compound; space group; case; theory; ionization energy [eV]; observed
sodium indium telluride (NaInTe2); I4/mcm; (101) face, film 8.1 angstroms in thickness; PBE0@PBE; 5.8; -
Si2GeSn; R3m; (11-20) face, 4.1 Å thick hydrogen-passivated film; revPBE; 4.9; -
wurtzite boron nitride; -; (10-10) face, film 13.2 angstroms in thickness; HSE06@PBE; 7.3; -
beta-lithium antimonide; -; (110) face, film 4.6 angstroms in thickness; PBEsol; 3.5; Li3Sb (α, Na3As type, P63/mmc): ionisation energy = 3.9 eV (photoemissive threshold)